hybrid DFT (HSE06) predicts that a near-interfacial (V_O + NH) defect in a-SiO$_{2}$/a-InGaZnO$_{4}$ heterostructure model 2 (0.5 Å into the amorphous InGaZnO4 from interface 1) (remark: one site in one model; shallow levels aren't counted; the passivant doesn't stay bonded at the defect; includes a wider rearrangement of the stack; a more oxidized form may be more stable; a charge that is stable in HSE06 wasn't tried in r2SCAN) has a stable charge state q at E$_{F}$ = E$_{V}$ (amorphous InGaZnO$_{4}$) of 6 e.